DFT results

the reaction CH3CH2CHC* → CH3CHCHC* + H* on Si-terminated hexagonal MoSi2(10-11)
functional: rev-vdW-DF2
remark: not checked against measurements
reaction energy at infinite separation of the adsorbed species: 0.17 eV

the reaction Hf(NH)Br3* → Hf(HBr)NBr2* on Hf/N-terminated HfN(100)
functional: r²SCAN+rVV10//rev-vdW-DF2
remark: this method puts whole depositions too far uphill
reaction energy at infinite separation of the adsorbed species: 3.31 eV

the reaction W(C6H6)2* → W(cyclo[CCHCHCHCHCH])(C6H6)* + H* on W(110)
functional: rev-vdW-DF2
remark: this method puts whole depositions too far uphill; an adsorbate's ring lies on the surface, and has nearly left its metal
reaction energy at infinite separation of the adsorbed species: -4.67 eV

splitting of adsorbed CHC into adsorbed C2 and one hydrogen adatom on Si-terminated NbSi2(10-12) with silicon predeposited at an areal density of 11.7 atoms/nm², 1.53 nm² surface supercell
functional: optB88-vdW//rev-vdW-DF2
remark: not checked against measurements; the surface itself rearranges; the layer rearranges into a lower form than its reference; the layer has a lower arrangement that the search missed
reaction energy at infinite separation of the adsorbed species: 0.47 eV

elementary step H2O* ⟶ OH* + H* on a Ru(0001) surface precovered with 1,5-cyclooctadiene at 1.3 nm⁻², 1.59 nm² cell, cod: 1,5-cyclooctadiene
functional: RPBE//rev-vdW-DF2
remark: not checked against measurements
reaction energy at infinite separation of the adsorbed species: -0.28 eV

surface reaction SiBrI2* → SiI2* + Br* over ZrSi2(021), Si-terminated, axes c < a < b
functional: r²SCAN+rVV10//rev-vdW-DF2
remark: not checked against measurements
reaction energy at infinite separation of the adsorbed species: -0.89 eV

*CHCCCHCCHO → *CHCCCHCCO + *H over Ir(100)
functional: r²SCAN+rVV10//rev-vdW-DF2
remark: not checked against measurements
reaction energy at infinite separation of the adsorbed species: 0.01 eV

Si3H8* → SiH3SiH2SiH2* + H* elementary reaction on Si-terminated MnP-type RhSi ((011) facet, axes b < a < c) with an Cl precoverage of 8.8 per nm², 1.58 nm² surface supercell
functional: r²SCAN+rVV10//rev-vdW-DF2
remark: not checked against measurements
reaction energy at infinite separation of the adsorbed species: -1.63 eV